Calculated properties

Na/1H-NbS$_2$ free-standing monolayer with one S2 double vacancy, both S atoms of a column removed (one Na atom) (at the transition state for passing through) was studied in rev-vdW-DF2, where its vertical distance from the sheet midplane equals 0.15 Å, its Na Bader charge equals 0.77 e, its Hirshfeld-partitioned spin magnetization on Na equals 0.00 μ_B, its M$_{tot}$ equals 0 μ_B, its minimum Na–S distance equals 2.62 Å and its minimum Na–Nb distance equals 3.00 Å. Within HSE06 + a hydrogenic model with r²SCAN's band mass, the Sn$_{\mathrm{Al}}$ defect in zinc-blende aluminium arsenide in F$\bar{4}$3m, No. 216 (remark: this method missed its lab check) is found to have a donor level (0/1+) above E$_v$ of 2.05 eV and a donor level (0/1+) below E$_c$ of 0.04 eV.